TiSnSe4, freestanding sheet, biaxial in-plane strain ε = -0.75% | DFT (PBE) | work function 5.74 eV
HfSnSSe3, freestanding sheet | r2SCAN meta-GGA | work function 6.14 eV
TaRhSe4, sheet | DFT (PBEsol) | work function 4.98 eV
SnZrS2Te2, freestanding sheet, biaxial in-plane strain ε = +0.75% | rev-vdW-DF2 (remark: doubtful) | work function 4.57 eV
NiClI, sheet, -0.5% biaxial strain in its plane | DFT (PBEsol) (remark: doubtful) | work function 5.83 eV
C, freestanding sheet | DFT (PBEsol) | work function 4.31 eV
PbGeS2Se2, freestanding sheet | DFT-LDA | work function 5.92 eV
NaF2, freestanding sheet | PBE+U (remark: doubtful) | work function 6.33 eV
HfZrTiSe6, freestanding sheet, biaxial in-plane strain ε = -1.2% | vdW-DF-cx (remark: doubtful) | work function 5.38 eV
Hf3SnSe2S6, freestanding sheet | DFT (PBE) | work function 6.28 eV
NbSnSe4, freestanding sheet | DFT (PBE) (remark: doubtful) | work function 5.27 eV
VOBr, sheet, on the lattice of TiOBr | DFT (PBEsol) | work function 5.09 eV
MoSnSe4, freestanding sheet, with the lattice vectors of VSnSe4 | DFT (PBEsol) | work function 5.11 eV
ordered Hf0.5Zr0.5SnSe4, freestanding sheet, biaxial in-plane strain ε = +1.5% | DFT-LDA | work function 6.11 eV
ZnSiS3, freestanding sheet, with the lattice vectors of CdSiS3 | DFT (PBE) (remark: doubtful) | work function 5.28 eV
GeSb2S4, freestanding sheet, εyy = +2.4%, other strain components zero, y in-plane and ⊥ shortest lattice vector | rev-vdW-DF2 (remark: doubtful) | work function 5.35 eV
HfSnSe4, freestanding sheet, biaxial in-plane strain ε = +1% | HSEsol | work function 6.36 eV
Fe2AsCl, freestanding sheet | DFT (PBEsol) (remark: doubtful) | work function 5.27 eV
MoPtSe2Te2, freestanding sheet, with the lattice vectors of ZrPtSe2Te2 | HSE06 hybrid DFT (remark: doubtful: this k-mesh is coarse for a metal) | work function 5.05 eV
NbMoTe4, sheet, -0.5% biaxial strain in its plane | DFT (PBEsol) | work function 4.85 eV
TaS2, sheet | r2SCAN meta-GGA | work function 5.11 eV
HfVS3Se, sheet | HSE06 hybrid DFT (remark: doubtful: this k-mesh is coarse for a metal) | work function 5.67 eV
NiO, sheet, -2% biaxial strain in its plane | DFT (PBE) | work function 4.76 eV
Fe2AsI, sheet, -0.5% uniaxial strain in its plane, at right angles to a shortest lattice vector | rVV10 (remark: doubtful) | work function 5.25 eV